Relaxed structures from a DFT study of Al on Sc's site next to Zr on Sc's site in Sc2O3 (Ia-3)

They can include metastable forms, forms that only their symmetry keeps from distorting, and reference structures, such as a clean host or a free molecule. Many lattices were held, and may come from another functional. Learned potentials proposed many of the starting structures, and made any amorphous part.

A supercell with the defect (1 Al, 48 O, 30 Sc and 1 Zr atoms, net moment 1 μB), relaxed in r2SCAN:
80
Lattice="0 9.8337 0 0 0 -9.8337 -9.8337 0 0" pbc="T T T"
Sc -7.397 2.789 -9.826
Sc -0.01 4.906 -9.803
Zr -2.331 2.101 -9.711
O -3.62 3.619 -8.973
O -1.29 8.57 -9.005
O -6.284 1.288 -8.898
O -8.439 6.227 -8.898
O -0.753 1.203 -8.61
O -3.966 6.309 -8.556
O -5.873 8.442 -8.552
O -8.878 3.541 -8.547
O -8.577 8.983 -8.541
O -3.57 0.941 -8.42
O -6.226 3.979 -8.437
O -1.28 5.896 -8.443
Sc -9.808 7.396 -7.769
Sc -4.944 2.472 -7.728
Sc -7.047 0.008 -7.387
Sc -2.773 4.847 -7.43
Sc -7.732 4.925 -7.362
Sc -2.046 9.774 -7.374
Sc -0.063 2.498 -7.07
Sc -4.907 7.361 -7.03
O -8.546 0.931 -6.297
O -6.203 5.859 -6.31
O -3.611 8.888 -6.321
O -5.863 1.391 -6.212
O -3.968 3.513 -6.228
O -1.289 4.029 -6.224
O -8.883 6.327 -6.204
O -0.924 8.432 -6.223
O -1.4 1.289 -5.893
O -8.451 3.628 -5.86
O -3.519 6.199 -5.863
O -6.308 8.549 -5.862
Sc -9.823 0.009 -4.928
Sc -4.915 0.003 -4.917
Sc -7.381 2.107 -4.927
Sc -2.452 2.815 -4.914
Sc -9.822 4.921 -4.899
Sc -4.905 4.92 -4.934
Sc -7.372 7.033 -4.909
Sc -2.463 7.715 -4.924
O -3.516 1.286 -3.957
O -6.302 3.624 -3.985
O -1.389 6.218 -3.961
O -8.442 8.554 -3.948
O -8.894 1.394 -3.607
O -0.937 3.514 -3.601
O -5.85 6.304 -3.635
O -3.972 8.445 -3.625
O -6.21 0.942 -3.516
O -3.626 3.976 -3.535
O -8.542 5.879 -3.5
O -1.292 8.909 -3.538
Sc -4.914 2.462 -2.803
Sc -0.012 7.397 -2.787
Sc -7.03 4.908 -2.467
Sc -2.109 4.927 -2.476
Sc -7.759 0.018 -2.433
Sc -2.791 9.826 -2.443
Sc -9.82 2.428 -2.089
Sc -4.925 7.373 -2.114
O -8.554 3.94 -1.396
O -3.635 5.865 -1.403
O -6.226 8.909 -1.389
O -1.229 0.838 -1.28
O -3.927 1.416 -1.255
O -5.878 3.519 -1.292
O -0.941 6.283 -1.291
O -9.001 8.533 -1.241
O -1.397 3.598 -0.953
O -6.338 6.223 -0.961
O -3.542 8.549 -0.937
O -8.522 1.23 -0.839
Sc -4.956 4.942 -0.007
Sc -2.441 7.038 -0.011
Sc -7.401 7.764 -0.016
Al -9.792 9.788 -0.002
Sc -4.921 9.83 -0.005

A supercell with the defect (1 Al, 48 O, 30 Sc and 1 Zr atoms, net moment 1 μB), relaxed in HSE06:
80
Lattice="0 9.8337 0 0 0 -9.8337 -9.8337 0 0" pbc="T T T"
Sc -7.395 2.789 -9.824
Sc -0.009 4.906 -9.804
Zr -2.327 2.103 -9.71
O -3.622 3.617 -8.973
O -1.292 8.566 -9
O -6.275 1.29 -8.896
O -8.442 6.229 -8.895
O -0.755 1.201 -8.611
O -3.963 6.304 -8.557
O -8.875 3.545 -8.547
O -5.875 8.446 -8.55
O -8.575 8.979 -8.539
O -3.563 0.944 -8.426
O -6.226 3.975 -8.438
O -1.28 5.896 -8.447
Sc -9.811 7.395 -7.769
Sc -4.939 2.472 -7.729
Sc -7.046 0.011 -7.386
Sc -2.768 4.843 -7.431
Sc -7.73 4.925 -7.362
Sc -2.046 9.777 -7.374
Sc -0.065 2.499 -7.075
Sc -4.906 7.361 -7.032
O -8.545 0.935 -6.293
O -6.204 5.862 -6.307
O -3.61 8.886 -6.32
O -5.864 1.39 -6.212
O -3.964 3.516 -6.231
O -1.288 4.027 -6.22
O -8.882 6.325 -6.206
O -0.926 8.437 -6.225
O -1.397 1.291 -5.897
O -8.453 3.629 -5.863
O -3.521 6.199 -5.868
O -6.307 8.549 -5.865
Sc -9.823 0.009 -4.926
Sc -4.915 0.003 -4.917
Sc -7.382 2.109 -4.926
Sc -2.452 2.814 -4.915
Sc -9.823 4.921 -4.899
Sc -4.905 4.92 -4.935
Sc -7.373 7.034 -4.91
Sc -2.464 7.714 -4.925
O -3.518 1.287 -3.954
O -6.301 3.625 -3.982
O -1.39 6.219 -3.956
O -8.445 8.552 -3.943
O -8.893 1.391 -3.604
O -0.94 3.516 -3.597
O -5.854 6.302 -3.635
O -3.971 8.447 -3.625
O -6.21 0.945 -3.517
O -3.626 3.974 -3.539
O -8.543 5.882 -3.503
O -1.294 8.907 -3.541
Sc -4.914 2.462 -2.802
Sc -0.014 7.396 -2.787
Sc -7.032 4.909 -2.466
Sc -2.111 4.924 -2.476
Sc -7.759 0.017 -2.432
Sc -2.792 9.826 -2.442
Sc -9.82 2.428 -2.087
Sc -4.927 7.373 -2.115
O -8.554 3.938 -1.392
O -3.635 5.867 -1.403
O -6.228 8.907 -1.385
O -1.234 0.845 -1.279
O -3.924 1.413 -1.255
O -5.882 3.522 -1.293
O -0.943 6.277 -1.291
O -8.998 8.532 -1.241
O -1.395 3.594 -0.954
O -6.336 6.225 -0.963
O -3.545 8.548 -0.94
O -8.52 1.233 -0.844
Sc -4.954 4.939 -0.008
Sc -2.443 7.037 -0.012
Sc -7.4 7.765 -0.012
Al -9.792 9.787 -0.001
Sc -4.918 9.831 -0.005

A supercell with the defect (1 Al, 48 O, 30 Sc and 1 Zr atoms, net moment 1 μB), relaxed in PBEsol:
80
Lattice="0 9.8337 0 0 0 -9.8337 -9.8337 0 0" pbc="T T T"
Sc -7.395 2.795 -9.826
Sc -0.018 4.898 -9.792
Zr -2.347 2.088 -9.732
O -3.61 3.615 -8.971
O -1.296 8.573 -8.997
O -6.279 1.289 -8.896
O -8.442 6.226 -8.892
O -0.772 1.222 -8.613
O -3.966 6.306 -8.555
O -8.869 3.541 -8.543
O -5.874 8.444 -8.55
O -8.575 8.98 -8.535
O -3.573 0.94 -8.428
O -6.221 3.977 -8.439
O -1.283 5.905 -8.443
Sc -9.81 7.396 -7.771
Sc -4.941 2.471 -7.733
Sc -7.039 0.008 -7.385
Sc -7.733 4.926 -7.363
Sc -2.781 4.853 -7.429
Sc -2.045 9.782 -7.372
Sc -0.054 2.499 -7.058
Sc -4.906 7.362 -7.023
O -8.543 0.931 -6.293
O -6.203 5.862 -6.306
O -3.611 8.889 -6.317
O -5.862 1.389 -6.212
O -3.966 3.519 -6.23
O -1.289 4.024 -6.229
O -8.882 6.323 -6.203
O -0.925 8.438 -6.223
O -1.394 1.292 -5.893
O -8.452 3.628 -5.861
O -3.522 6.202 -5.863
O -6.305 8.548 -5.863
Sc -9.821 0.007 -4.927
Sc -4.916 0.003 -4.917
Sc -7.38 2.101 -4.925
Sc -2.452 2.822 -4.917
Sc -9.822 4.921 -4.901
Sc -4.904 4.922 -4.933
Sc -7.373 7.028 -4.909
Sc -2.462 7.721 -4.925
O -3.519 1.287 -3.956
O -6.299 3.623 -3.982
O -1.387 6.218 -3.96
O -8.444 8.552 -3.944
O -8.892 1.39 -3.606
O -0.937 3.52 -3.602
O -5.852 6.3 -3.633
O -3.971 8.447 -3.626
O -6.209 0.943 -3.519
O -3.625 3.975 -3.539
O -8.542 5.88 -3.504
O -1.293 8.904 -3.541
Sc -4.916 2.465 -2.811
Sc -0.011 7.392 -2.792
Sc -7.026 4.908 -2.465
Sc -2.104 4.928 -2.476
Sc -2.798 9.822 -2.451
Sc -7.763 0.016 -2.433
Sc -9.817 2.432 -2.086
Sc -4.925 7.371 -2.109
O -8.553 3.937 -1.392
O -3.635 5.867 -1.4
O -6.227 8.905 -1.385
O -1.235 0.841 -1.289
O -3.922 1.413 -1.256
O -5.875 3.523 -1.293
O -0.945 6.279 -1.289
O -8.993 8.525 -1.242
O -1.399 3.592 -0.956
O -6.334 6.223 -0.961
O -3.545 8.549 -0.942
O -8.52 1.231 -0.845
Sc -4.952 4.941 -0.006
Sc -2.442 7.035 -0.011
Sc -7.401 7.764 -0.012
Al -9.794 9.789 -0.003
Sc -4.925 9.826 -0.006

A supercell with the defect (1 Al, 48 O, 30 Sc and 1 Zr atoms, net moment 1 μB), relaxed in RPBE:
80
Lattice="0 9.8337 0 0 0 -9.8337 -9.8337 0 0" pbc="T T T"
Sc -7.397 2.788 -9.827
Sc -0.015 4.901 -9.797
Zr -2.335 2.095 -9.717
O -3.608 3.621 -8.981
O -1.301 8.577 -9.007
O -6.287 1.285 -8.902
O -8.431 6.222 -8.899
O -0.752 1.218 -8.613
O -3.97 6.317 -8.562
O -5.87 8.433 -8.554
O -8.877 3.532 -8.547
O -8.579 8.986 -8.529
O -3.575 0.937 -8.414
O -6.22 3.982 -8.429
O -1.278 5.899 -8.433
Sc -9.806 7.396 -7.767
Sc -4.942 2.47 -7.73
Sc -7.046 0.009 -7.386
Sc -2.773 4.846 -7.433
Sc -7.731 4.926 -7.362
Sc -2.047 9.775 -7.374
Sc -0.064 2.501 -7.067
Sc -4.906 7.361 -7.03
O -8.55 0.93 -6.304
O -6.199 5.857 -6.317
O -3.616 8.892 -6.33
O -5.858 1.399 -6.207
O -3.97 3.506 -6.227
O -1.285 4.035 -6.233
O -8.886 6.336 -6.199
O -0.921 8.426 -6.22
O -1.409 1.287 -5.89
O -8.443 3.633 -5.855
O -3.508 6.194 -5.864
O -6.317 8.554 -5.859
Sc -9.822 0.009 -4.928
Sc -4.915 0.003 -4.917
Sc -7.381 2.106 -4.926
Sc -2.452 2.816 -4.916
Sc -9.82 4.922 -4.897
Sc -4.904 4.92 -4.935
Sc -7.372 7.034 -4.908
Sc -2.463 7.715 -4.926
O -3.507 1.282 -3.959
O -6.31 3.628 -3.989
O -1.398 6.215 -3.963
O -8.432 8.557 -3.948
O -8.897 1.401 -3.61
O -0.934 3.507 -3.604
O -5.846 6.31 -3.64
O -3.976 8.437 -3.631
O -6.204 0.939 -3.506
O -3.631 3.98 -3.529
O -8.546 5.878 -3.491
O -1.289 8.912 -3.533
Sc -4.914 2.463 -2.803
Sc -0.012 7.396 -2.786
Sc -7.032 4.906 -2.467
Sc -2.11 4.927 -2.476
Sc -7.758 0.019 -2.433
Sc -2.791 9.825 -2.446
Sc -9.822 2.427 -2.088
Sc -4.926 7.373 -2.115
O -8.559 3.941 -1.403
O -3.64 5.862 -1.411
O -6.222 8.912 -1.396
O -1.227 0.832 -1.291
O -3.924 1.425 -1.251
O -5.875 3.511 -1.289
O -0.938 6.287 -1.286
O -9.002 8.519 -1.236
O -1.409 3.598 -0.952
O -6.349 6.22 -0.96
O -3.536 8.553 -0.935
O -8.511 1.225 -0.836
Sc -4.957 4.945 -0.007
Sc -2.442 7.039 -0.011
Sc -7.401 7.762 -0.015
Al -9.793 9.787 -0.003
Sc -4.921 9.828 -0.005
